Computed values

r²SCAN run on In2Ga3AlP6 (Cm), P = 3 GPa finished: longest distance from Al to its first shell of neighbours = 2.637 Å, change in volume = -4.076 %